Computed values

With r2SCAN+rVV10, we obtain for bixbyite-type In2O3(111) with 6.8 HBr per nm² adsorbed on the clean surface (1.78 nm^2 surface supercell) (remark: a rebuilt layer, which a real surface needn't reach; from a provisional projection) an ICOHP before modification, averaged over the intact back bonds between In and lifted surface O bound to 1 added H of -4.16 eV and a mean post-modification ICOHP of the unbroken back bonds to indium for a lifted surface oxygen atom bonded to 1 of the added hydrogen atoms of -3.68 eV.
With r2SCAN+rVV10, we obtain for the band of the O-H stretch of weakly hydrogen-bonded OH bonded to Si (the higher in wavenumber of 2 such; 4 modes per cell) at the reacting site after the step O-H* + MoOCl4 → O-MoOCl3* + HCl on SiO2(101) (α-cristobalite, 4.9 single silanols/nm²) (supercell cross-section 1.6 nm²) (remark: such values missed their lab check in r2SCAN+rVV10; the product may have lower forms) a harmonic wave number of the lowest-energy mode in the band of 3728 cm^-1, a position of the band's highest-lying mode in the harmonic approximation of 3792 cm^-1, a harmonic IR band position for out-of-plane polarization of 3777 cm^-1 and a harmonic wavenumber for an electric field parallel to the surface of 3746 cm^-1.